Calculated properties

When LiCuZnHfS₄ (space group P222) (+2% uniaxial deformation along [010], cell otherwise fixed) is calculated with HSE06 hybrid DFT, the computed band gap is 2.48 eV.
When Sc3YN2 (space group P63/mmc) (at 2 GPa) is calculated with MVS, the computed band gap is 0.00 eV.
We ran vdW-DF on WMoAs₂Br₂ (space group P3m1) (-1% (0001) biaxial strain) and found that its computed band gap is 0.54 eV.
We ran DFT (PBEsol) on Cd₃Zn₃S₂Se₄ (space group Cm) and found that its computed band gap is 0.93 eV.
We ran r2SCAN meta-GGA on a freestanding sheet of Hf₃TiS₈ (biaxial strain ε_∥ = +3%) and found that its computed band gap is 1.14 eV.
We ran LAK on BaSrYVO₆ (space group I4̄) and found that its computed band gap is 2.10 eV.
We ran DFT (PBEsol) on Y₃Au₂Al₇ (space group R3̄m) and found that its computed band gap is 0.00 eV.
When CaAg2Se4 (space group I41/a) (at 4 GPa) is calculated with HSE06 hybrid DFT, the computed band gap is 1.61 eV.